DFT results

elementary step CH$_{3}$OH* → CH$_{2}$OH* + H* on the Si-terminated ZrSi$_{2}$(021) surface, axes c < a < b
functional: harmonic transition-state theory on r²SCAN+rVV10//rev-vdW-DF2
remark: the same calculation in rev-vdW-DF2 missed its lab check on barriers
log10(k$_{1}$/s⁻¹), forward step, T = 200 °C: -1.9
log10(k$_{1}$/s⁻¹), forward step, T = 300 °C: 0.5
log10(k$_{1}$/s⁻¹), forward step, T = 400 °C: 2.2
lg(k$_{rev}$/s⁻¹) at 300 °C, site-normalised, unit coverages: -6.8
log10 of the reactive sticking coefficient at 300 °C: -9.1

gas-phase ligand exchange via proton transfer YCl$_{3}$ + (CH$_{3}$)$_{3}$CNH$_{2}$ → Y((CH$_{3}$)$_{3}$CNH)Cl$_{2}$ + HCl
functional: collision-limit rate theory on PBE0-D3(BJ)//ωB97X-D3(BJ)
remark: the same calculation in ωB97M-V missed its lab check on rates; no saddle was found, and the real rate may be far lower; the pair may be trapped as a complex
log10 of an upper bound on the high-pressure-limit rate coefficient in cm³ molecule⁻¹ s⁻¹ at 100 °C: -25.5
log10 of an upper bound on the high-pressure-limit rate coefficient in cm³ molecule⁻¹ s⁻¹ at 200 °C: -22.3
log10 of an upper bound on the high-pressure-limit rate coefficient in cm³ molecule⁻¹ s⁻¹ at 300 °C: -20.1
log10 of an upper bound on the high-pressure-limit rate coefficient in cm³ molecule⁻¹ s⁻¹ at 400 °C: -18.6

amorphous ternary oxide containing indium and gallium in a mole ratio of 2 to 1, O atom (bonded to 2 In and 1 Ga; 3.89 Å from the defect) at an O vacancy holding one H (charge -1; as H on metal; the missing O was bonded to 2 In and 2 Ga; nearest metals In at 1.9 Å, Ga at 2.1 Å, In at 2.2 Å, Ga at 2.3 Å and Ga at 3.4 Å)
functional: r²SCAN
remark: not checked against measurements; a learned potential made the glass; it may ionize in a larger cell; metals trap two of the electrons, and in HSE06 such forms are almost never as stable as charge +1; includes a lasting rearrangement of the glass; without the cell's charged background, about 0.2 eV higher per unit of positive charge; with the core hole its sign may differ
initial-state O 1s binding energy relative to the average for oxygen in the defect-free film: -0.15 eV
initial-state O 1s core-level binding energy shift relative to the same atom in the defect-free structure: 0.10 eV

cubic BN [F$\bar{4}$3m], (Si$_{\mathrm{B}}$ + Si$_{\mathrm{B}}$) complex, charge +1, spin 1/2, about C2v symmetry, nucleus: N with 4 B at 1.53 to 1.57 Å, 3.92 Å from the atom with the most spin, mean of 2 alike
functional: PBEsol on HSE06 geometries
a$_{iso}$(¹⁴N): 8.87 MHz
axial part b of the ¹⁴N hyperfine interaction (A∥ = a$_{iso}$ + 2b): 0.25 MHz
¹⁴N nuclear quadrupole coupling constant: -0.25 MHz
site spin magnetisation (Voronoi-cell integration): 0.006 electrons